- Y6In2N (yttrium indium nitride) [Fm-3m, cubic], Ge_In, 1 in 8: rMS-RPBEl (remark: doubtful: it includes the strain energy of another functional's geometry) substitution energy 0.20 eV
- RaBiO2I [Cmcm, orthorhombic], (100) surface, 9.2 Å film: DFT (PBEsol) surface energy 0.86 J/m²
- Mg4Sc3Ag [P4/mmm], (110) surface, 9.8 Å film: DFT (PBEsol) surface energy 1.10 J/m²
- TlSbSe2 [P1], As substituting for Se (site 1 of 8), 1 in 16: DFT (PBEsol) substitution energy 1.27 eV
- SrBi2ZrO6 [R3]: HSE06 hybrid DFT computed widest gap near the Fermi level 4.322 eV, computed gap between filled and empty levels 4.322 eV
- NaLi3H12Si8O24 [P1, triclinic]: MACE-MPA-0 (machine-learned potential) shear modulus (Hill average) 26.52 GPa, Young's modulus (Hill average) 63.05 GPa, highest zone-centre vibration of the computed cell 3552 cm⁻¹, energy of mixing from NaH3Si2O6 and LiH3Si2O6 in the Fdd2 structure 0.192 meV/atom, Poisson's ratio (Hill average) 0.189, longitudinal speed of sound in a polycrystal 5.692 km/s
- PbCdBr2I2 [C2/m], sheet, 1 layer: rVV10 computed smallest direct gap 2.656 eV
- Ti2Mo3Si3 [Ibam]: r²SCAN+D3(BJ) formation energy -0.66 eV per atom